Computed values

According to r2SCAN, BaCa3Zn4Ge4 (space group C2/m) (-1.6% uniaxial deformation along [001]) has an atomic volume of 23.0 Å^3/atom.

At the r²SCAN+D3(BJ)+SOC level, In2Al2SbAs3 (space group Cm) shows an atomic volume of 26.6 Å^3/atom.

At the HSEsol level, Sr4Bi2O (space group I4/mmm) shows an atomic volume of 30.6 Å^3/atom.

At the SevenNet-0 (machine-learned potential) level, SrRu2P2 (space group I4/mmm) shows a heat of formation of -0.94 eV per atom.